r²SCAN+rVV10 with HSE06 band edges predicts that P-3m1 MgBr2(0001) on P21/c HfO2(10-1) has a valence-band offset (MgBr2 minus HfO2) of -0.963 eV and a conduction-band offset (MgBr2 minus HfO2) of -1.17 eV.
r²SCAN+rVV10 with HSE06 band edges predicts that cubic K2O(110)/tetragonal AlGaAs2(100) [zincblende (110)], coincidence cell 3 has a valence-band offset (K2O minus AlGaAs2) of -0.963 eV and a conduction-band offset (K2O minus AlGaAs2) of 0.502 eV.
r²SCAN+rVV10 with HSE06 band edges predicts that orthorhombic Rb2P3(111)/trigonal La2O2Se(01-11) has a valence-band offset (Rb2P3 minus La2O2Se) of 1.40 eV and a conduction-band offset (Rb2P3 minus La2O2Se) of -0.509 eV.
r²SCAN+rVV10 with HSE06 band edges gives tetragonal Cu2HgSiTe4(001)/cubic Xe(100) a valence-band offset (Cu2HgSiTe4 minus Xe) of 3.41 eV and a conduction-band offset (Cu2HgSiTe4 minus Xe) of -2.87 eV.
r²SCAN+rVV10 with HSE06 band edges predicts that cubic CuCl(110)/tetragonal BaSrTi2O6(110) [perovskite (100)] has a valence-band offset (CuCl minus BaSrTi2O6) of 0.991 eV and a conduction-band offset (CuCl minus BaSrTi2O6) of 0.0490 eV.
r²SCAN+rVV10 with HSE06 band edges gives R-3m NaErS2(10-14) on Pm-3m SrTiO3(100) (remark: 4f levels left out) a valence-band offset (NaErS2 minus SrTiO3) of 1.76 eV and a conduction-band offset (NaErS2 minus SrTiO3) of 1.56 eV.
r²SCAN+rVV10 with HSE06 band edges predicts that Fm-3m SrF2(111) on P-3m1 CaMg2Sb2(0001) has a valence-band offset (SrF2 minus CaMg2Sb2) of -6.09 eV and a conduction-band offset (SrF2 minus CaMg2Sb2) of 1.81 eV.
r²SCAN+rVV10 with HSE06 band edges predicts that trigonal SnSe2(0001)/tetragonal SrTiN2(001) has a valence-band offset (SnSe2 minus SrTiN2) of -0.624 eV and a conduction-band offset (SnSe2 minus SrTiN2) of -1.27 eV.
r²SCAN+rVV10 with HSE06 band edges predicts that hexagonal CdSe(10-10)/hexagonal CaAgP(10-10) has a valence-band offset (CdSe minus CaAgP) of -2.22 eV and a conduction-band offset (CdSe minus CaAgP) of -0.909 eV.
r²SCAN+rVV10 with HSE06 band edges gives cubic GaN(111)B/wurtz-stannite AgCd2GaS4(110), coincidence cell 2 a valence-band offset (GaN minus AgCd2GaS4) of 0.568 eV and a conduction-band offset (GaN minus AgCd2GaS4) of 1.35 eV.
r²SCAN+rVV10 with HSE06 band edges gives t-ZrO2(100)/tetragonal PdS(101) a valence-band offset (ZrO2 minus PdS) of -1.58 eV and a conduction-band offset (ZrO2 minus PdS) of 3.23 eV.
r²SCAN+rVV10 with HSE06 band edges gives I4/mmm Ca4Sb2O(001) on P63mc GaN(10-10) a valence-band offset (Ca4Sb2O minus GaN) of 1.87 eV and a conduction-band offset (Ca4Sb2O minus GaN) of 0.0367 eV.
r²SCAN+rVV10 with HSE06 band edges predicts that Fd-3m C(110) on F-43m BN(110) has a valence-band offset (C minus BN) of 1.67 eV and a conduction-band offset (C minus BN) of 1.18 eV.
r²SCAN+rVV10 with HSE06 band edges predicts that monoclinic In2Ge2O7(010)/tetragonal CuGaS2(101) has a valence-band offset (In2Ge2O7 minus CuGaS2) of -2.42 eV and a conduction-band offset (In2Ge2O7 minus CuGaS2) of -0.727 eV.
r²SCAN+rVV10 with HSE06 band edges predicts that R-3 CrBr3(0001) on R-3m NiBr2(0001) has a valence-band offset (CrBr3 minus NiBr2) of -0.281 eV and a conduction-band offset (CrBr3 minus NiBr2) of -0.561 eV.
r²SCAN+rVV10 with HSE06 band edges predicts that tetragonal Ba2ZnN2(001)/cubic CdS(100) has a valence-band offset (Ba2ZnN2 minus CdS) of 2.04 eV and a conduction-band offset (Ba2ZnN2 minus CdS) of 1.11 eV.
r²SCAN+rVV10 with HSE06 band edges predicts that M-GdNbO4(010)/t-HfO2(100) (remark: 4f levels left out) has a valence-band offset (GdNbO4 minus HfO2) of -0.709 eV and a conduction-band offset (GdNbO4 minus HfO2) of -1.83 eV.
r²SCAN+rVV10 with HSE06 band edges gives R-3m RbErO2(0001) on I41/amd YPO4(100) (remark: 4f levels left out) a valence-band offset (RbErO2 minus YPO4) of 5.90 eV and a conduction-band offset (RbErO2 minus YPO4) of 3.12 eV.
r²SCAN+rVV10 with HSE06 band edges predicts that F-43m BP(110) on P-4m2 CdZnTe2(100) [zincblende (110)] has a valence-band offset (BP minus CdZnTe2) of 0.246 eV and a conduction-band offset (BP minus CdZnTe2) of 0.667 eV.
r²SCAN+rVV10 with HSE06 band edges predicts that P63mc ZnS(10-10) [4H polytype] on Fdd2 Ba3P4(110) has a valence-band offset (ZnS minus Ba3P4) of -1.85 eV and a conduction-band offset (ZnS minus Ba3P4) of 0.523 eV.
r²SCAN+rVV10 with HSE06 band edges gives tetragonal BiOI(001)/cubic BaO(100) a valence-band offset (BiOI minus BaO) of -2.13 eV and a conduction-band offset (BiOI minus BaO) of -3.35 eV.
r²SCAN+rVV10 with HSE06 band edges predicts that tetragonal Nd2O2Te(103)/cubic CdSe(110) (remark: 4f levels left out) has a valence-band offset (Nd2O2Te minus CdSe) of 0.697 eV and a conduction-band offset (Nd2O2Te minus CdSe) of 1.48 eV.
r²SCAN+rVV10 with HSE06 band edges gives Fm-3m PbSe(110) on P42/mnm TiO2(110), fit 2 a valence-band offset (PbSe minus TiO2) of 2.79 eV and a conduction-band offset (PbSe minus TiO2) of -0.275 eV.
r²SCAN+rVV10 with HSE06 band edges gives zircon GdVO4(110)/orthorhombic CdP2(010) (remark: 4f levels left out) a valence-band offset (GdVO4 minus CdP2) of -3.61 eV and a conduction-band offset (GdVO4 minus CdP2) of -1.27 eV.
r²SCAN+rVV10 with HSE06 band edges predicts that cubic LaP(100)/orthorhombic K2Se3(110) has a valence-band offset (LaP minus K2Se3) of 0.873 eV and a conduction-band offset (LaP minus K2Se3) of -0.536 eV.
r²SCAN+rVV10 with HSE06 band edges gives tetragonal GeO2(100)/cubic NaCl(100) a valence-band offset (GeO2 minus NaCl) of -1.97 eV and a conduction-band offset (GeO2 minus NaCl) of -4.90 eV.
r²SCAN+rVV10 with HSE06 band edges predicts that trigonal CaSb2O6(11-20)/tetragonal SnO2(100) has a valence-band offset (CaSb2O6 minus SnO2) of 0.00670 eV and a conduction-band offset (CaSb2O6 minus SnO2) of 1.96 eV.
r²SCAN+rVV10 with HSE06 band edges predicts that I4/mmm Sm2O2Te(101) on Pnma SrZnO2(100) (remark: 4f levels left out) has a valence-band offset (Sm2O2Te minus SrZnO2) of 1.73 eV and a conduction-band offset (Sm2O2Te minus SrZnO2) of -0.0995 eV.
r²SCAN+rVV10 with HSE06 band edges predicts that tetragonal CdSnP2(110)/orthorhombic Rb2S5(001) has a valence-band offset (CdSnP2 minus Rb2S5) of 1.04 eV and a conduction-band offset (CdSnP2 minus Rb2S5) of -0.517 eV.
r²SCAN+rVV10 with HSE06 band edges predicts that rhombohedral KLaTe2(0001)/orthorhombic perovskite BaTiO3(100) has a valence-band offset (KLaTe2 minus BaTiO3) of 3.23 eV and a conduction-band offset (KLaTe2 minus BaTiO3) of 1.68 eV.
r²SCAN+rVV10 with HSE06 band edges gives tetragonal InGaSb2(001) [zincblende (100)]/cubic Si(100), coincidence cell 2 a valence-band offset (InGaSb2 minus Si) of 0.446 eV and a conduction-band offset (InGaSb2 minus Si) of -0.558 eV.
r²SCAN+rVV10 with HSE06 band edges predicts that P63/mmc BaAgSb(0001) on Fd-3m Si(111), fit 2 has a valence-band offset (BaAgSb minus Si) of 1.15 eV and a conduction-band offset (BaAgSb minus Si) of 0.393 eV.